## rutile-type CrO2
r2SCAN+U results
magnetization M: 0.7 μB per atom
experimental value: saturation moment per atom 0.67 μB (rutile, magnetization)

## Zr2NiAs2 (P6_3/mmc, hexagonal)
r²SCAN results
magnetization M: 0.0 μB per atom

## Ag2Bi4WO10 (Pc)
optB86b-vdW results
magnetization M: 0.0 μB per atom

## TiGe2O6 (P4_2/mnm, tetragonal)
r2SCAN+U results
magnetization M: 0.0 μB per atom

## LiCa2Ni3H9 (P-3m1, trigonal)
GGA-PBEsol results
magnetization M: 0.0 μB per atom

## Ca9Sn3Si4O16I8 (P1, triclinic)
r2SCAN+rVV10 results
magnetization M: 0.0 μB per atom

## Ni2PtSn4 (R-3m)
r²SCAN results
magnetization M: 0.0 μB per atom

## Ba2SrPbTe4 (Pmma, orthorhombic)
r2SCAN+rVV10 results
magnetization M: 0.0 μB per atom

## CsTaF6 (R-3, rhombohedral)
r²SCAN results
magnetization M: 0.0 μB per atom

## Cs2LiAsO3 (P21/m)
r²SCAN results
magnetization M: 0.0 μB per atom

## LiBeTaO4 (Pnma, orthorhombic)
HSE results
magnetization M: 0.0 μB per atom

## Ti2NbWO8 (P2/m, monoclinic)
r2SCAN+U results
magnetization M: 0.0 μB per atom